{"formula": "cubic ZrOTe", "sg": "P213, no. 198", "xc": "MACE-MPA-0 (machine-learned potential)", "K0 [GPa]": 130}
{"formula": "rhombohedral NbTa4C5", "sg": "R-3m, no. 166", "xc": "PET-MAD-S 1.6 (machine-learned potential)", "K0 [GPa]": 247}
{"formula": "trigonal TiHf2C3", "sg": "P-3m1, no. 164", "xc": "PET-MAD-S 1.6 (machine-learned potential)", "K0 [GPa]": 222}
{"formula": "orthorhombic Al2Ni2Co", "sg": "Imm2, no. 44", "xc": "SevenNet-0 (machine-learned potential)", "remark": "doubtful: it relaxed to a cell whose proportions differ from the given one's by over 8%", "K0 [GPa]": 179}
{"formula": "hexagonal iron palladium", "sg": "P-6m2, no. 187", "xc": "MACE-MPA-0 (machine-learned potential)", "K0 [GPa]": 166}
{"formula": "Mn3VFe4Co4Si4", "sg": "P-43m", "xc": "PET-OMat-S (machine-learned potential)", "K0 [GPa]": 209}
{"formula": "W2TiSnS8", "sg": "C2/m", "xc": "PET-OMAD-S (machine-learned potential)", "K0 [GPa]": 43}
{"formula": "orthorhombic SnHfSiGeO8", "sg": "Cmm2, no. 35", "xc": "PBE", "K0 [GPa]": 212}
{"formula": "rhombohedral InTl3CdAs4Se", "sg": "R3m, no. 160", "xc": "MACE-MPA-0+D3(BJ) (machine-learned potential)", "K0 [GPa]": 51}
{"formula": "SrZn2Si2", "sg": "Imm2", "xc": "MACE-MPA-0 (machine-learned potential)", "K0 [GPa]": 57}
{"formula": "trigonal Ti2HfN3", "sg": "P-3m1, no. 164", "xc": "PBEsol", "K0 [GPa]": 287}
{"formula": "cubic cadmium sulfide", "sg": "F-43m, no. 216", "xc": "PET-OMAD-S+D3(BJ) (machine-learned potential)", "K0 [GPa]": 65, "lab value": "CdS (P63mc): bulk modulus 61.5 GPa"}
{"formula": "orthorhombic WCu2S2Se2", "sg": "Fmm2, no. 42", "xc": "PET-MAD-S 1.6+D3(BJ) (machine-learned potential)", "K0 [GPa]": 30}
{"formula": "rhombohedral Zr2Hf2CN3", "sg": "R3m, no. 160", "xc": "MACE-MPA-0 (machine-learned potential)", "K0 [GPa]": 264}
{"formula": "monoclinic Al2Sc2YN5", "sg": "C2/m, no. 12", "xc": "PET-MAD-S 1.6+D3(BJ) (machine-learned potential)", "K0 [GPa]": 199}
{"formula": "rhombohedral NaSbSSe", "sg": "R3m, no. 160", "xc": "PBE", "K0 [GPa]": 39}
{"formula": "monoclinic InAlSc4N6", "sg": "C2, no. 5", "xc": "PET-OMat-S (machine-learned potential)", "K0 [GPa]": 194}
{"formula": "orthorhombic Zn2Ti3TaSi2", "sg": "Fmm2, no. 42", "xc": "MACE-MPA-0 (machine-learned potential)", "K0 [GPa]": 154}
{"formula": "In4AlP3As2", "sg": "R3m", "xc": "PET-OMAD-S+D3(BJ) (machine-learned potential)", "K0 [GPa]": 68}
{"formula": "monoclinic Pb3Si3N8", "sg": "C2, no. 5", "xc": "PET-OMAD-S (machine-learned potential)", "K0 [GPa]": 145}
{"formula": "orthorhombic Ni2GeSi", "sg": "Pmn21, no. 31", "xc": "MACE-MPA-0 (machine-learned potential)", "K0 [GPa]": 148}
{"formula": "monoclinic NbTa2Hf2CN4", "sg": "Cm, no. 8", "xc": "PET-OMat-S (machine-learned potential)", "K0 [GPa]": 268}
{"formula": "trigonal Ga6PN5", "sg": "P31m, no. 157", "xc": "PBEsol", "K0 [GPa]": 161}
{"formula": "monoclinic Al4SbPAs2", "sg": "Pm, no. 6", "xc": "PBEsol", "K0 [GPa]": 70}